Ca2MnI6 [P-31m, No. 162], two-dimensional structure, 1 ML by rVV10 => valence band maximum below the vacuum level 6.07 eV
V6W5Mo [Immm, No. 71] by PET-MAD-S 1.6 (machine-learned potential) => VRH shear modulus G 71.71 GPa, VRH Young's modulus 192.6 GPa, Poisson's ratio (Hill) 0.343, polycrystalline longitudinal elastic wave velocity vl 4.891 km s⁻¹, vt (polycrystal) 2.393 km s⁻¹, θD from elastic constants 327.4 K